Calculated properties

La2MoN4 (P21/c)
functional: r2SCAN meta-GGA
n(N 2p) per atom summed over filled states: 3.9
occupied N 2p band centre relative to the VBM: -2.04 eV

CaZn3(CO3)4 (R32)
functional: r2SCAN meta-GGA
n(Zn 3d) per atom summed over filled states: 10
occupied Zn 3d band centre relative to the VBM: -4.30 eV
n(C 2p) per atom summed over filled states: 1.4
occupied C 2p band centre relative to the VBM: -6.59 eV
n(O 2p) per atom summed over filled states: 4.9
occupied O 2p band centre relative to the VBM: -3.76 eV

Al₂NY₆ (Fm3̄m, No. 225)
functional: r2SCAN meta-GGA
n(Y 4d) per atom summed over filled states: 2.0
Y 4d-band center vs. EF (occupied states): -1.74 eV
n(Al 3p) per atom summed over filled states: 2.5
Al 3p-band center vs. EF (occupied states): -1.73 eV
n(N 2p) per atom summed over filled states: 4.1
N 2p-band center vs. EF (occupied states): -4.40 eV

BiIn₂Ni₈ (P4/mmm, No. 123)
functional: r2SCAN meta-GGA
n(Bi 6s) per atom summed over filled states: 1.7
Bi 6s-band center vs. EF (occupied states): -11.78 eV
n(Bi 6p) per atom summed over filled states: 3.6
Bi 6p-band center vs. EF (occupied states): -3.87 eV

AuGe₂Te₂ (C2/c, No. 15)
functional: r²SCAN+rVV10
n(Te 5s) per atom summed over filled states: 1.8
Te 5s-band center vs. EF (occupied states): -11.55 eV
n(Te 5p) per atom summed over filled states: 4.1
Te 5p-band center vs. EF (occupied states): -3.14 eV

TiVCP (P-6m2)
functional: r2SCAN meta-GGA
n(Ti 3d) per atom summed over filled states: 2.9
Ti 3d-band center vs. EF (occupied states): -2.92 eV
n(V 3d) per atom summed over filled states: 3.9
V 3d-band center vs. EF (occupied states): -2.79 eV
n(C 2p) per atom summed over filled states: 3.3
C 2p-band center vs. EF (occupied states): -3.85 eV

C7H5CuN5O3 (P-1)
functional: r²SCAN+rVV10
n(N 2p) per atom summed over filled states: 3.7
occupied N 2p band centre relative to the VBM: -4.36 eV
n(H 1s) per atom summed over filled states: 0.5
occupied H 1s band centre relative to the VBM: -6.39 eV

O₉P₃Sb (C222₁, No. 20)
functional: r2SCAN meta-GGA
n(Sb 5s) per atom summed over filled states: 1.8
occupied Sb 5s band centre relative to the VBM: -5.15 eV
n(Sb 5p) per atom summed over filled states: 1.2
occupied Sb 5p band centre relative to the VBM: -4.85 eV
n(P 3p) per atom summed over filled states: 1.1
occupied P 3p band centre relative to the VBM: -6.12 eV